- NiV in No. 11: SevenNet-l3i5 (machine-learned potential) (remark: without LO-TO splitting) highest optical phonon frequency at Γ 278 1/cm
- AuCuTaZn in No. 216: GGA-PBEsol (remark: without LO-TO splitting) highest optical phonon frequency at Γ 160 1/cm
- Pd2PtZr in No. 123: GGA-PBEsol (remark: without LO-TO splitting) highest optical phonon frequency at Γ 198 1/cm
- HfPdZn4 in P4/mmm: GGA-PBEsol (remark: without LO-TO splitting) highest optical phonon frequency at Γ 195 1/cm
- AsGa6N4P in No. 156: r²SCAN (remark: without LO-TO splitting) highest optical phonon frequency at Γ 658 1/cm
- ordered GaAs0.4Sb0.6 in No. 160: r²SCAN (remark: without LO-TO splitting) highest optical phonon frequency at Γ 258 1/cm
- Au2Ga in No. 194: GGA-PBEsol (remark: without LO-TO splitting) highest optical phonon frequency at Γ 174 1/cm
- Lu2S2Te in No. 71: GGA-PBEsol (remark: without LO-TO splitting) highest optical phonon frequency at Γ 318 1/cm
- AlB2-type B2V: N12 (remark: without LO-TO splitting) highest optical phonon frequency at Γ 923 1/cm
- AgCuGa2O4 in No. 187, biaxially strained by -1.2% in the (0001) plane: r²SCAN (remark: without LO-TO splitting) highest optical phonon frequency at Γ 747 1/cm
- InSm2Zn in No. 123: GGA-PBEsol (remark: without LO-TO splitting) highest optical phonon frequency at Γ 126 1/cm
- CuLaNiSi in No. 187: PET-OMat-S (machine-learned potential) (remark: without LO-TO splitting) highest optical phonon frequency at Γ 332 1/cm